{"compound": "bare cubic TaN(100), distorted", "system": "reaction Hf(NO3)4 → HfN4O12* (with its ring open), 1.54 nm² cell", "method": "rev-vdW-DF2//r²SCAN+rVV10", "remark": "not checked against measurements; a structure isn't fully relaxed; its electronic state is in doubt; the ideal slab's distortion is peculiar to this cell", "reaction energy (from the separated reactants to the adsorbed products, with the surface annealed) [eV]": -8.48}